At the r2SCAN+rVV10 with HSE06 band edges level, a MgAl2C2(10-11)/LaFeO3(100) junction shows a valence band discontinuity ΔEv (positive if higher in MgAl2C2) of 2.29 eV and a conduction band discontinuity ΔEc (positive if higher in MgAl2C2) of 1.16 eV. At the r2SCAN+rVV10 with HSE06 band edges level, a Ba2ZnN2(001)/MgO(100) junction, lattice match 2 shows a valence band discontinuity ΔEv (positive if higher in Ba2ZnN2) of 2.96 eV and a conduction band discontinuity ΔEc (positive if higher in Ba2ZnN2) of -2.54 eV. According to r2SCAN+rVV10 with HSE06 band edges, a t-HfO2(001)/VFeSb(100) junction has a valence band discontinuity ΔEv (positive if higher in HfO2) of -3.84 eV and a conduction band discontinuity ΔEc (positive if higher in HfO2) of 1.02 eV. At the r2SCAN+rVV10 with HSE06 band edges level, a triclinic HfZrO4(001) [baddeleyite (001)]/GeAsSe(001) junction shows a valence band discontinuity ΔEv (positive if higher in HfZrO4) of -1.55 eV and a conduction band discontinuity ΔEc (positive if higher in HfZrO4) of 1.54 eV.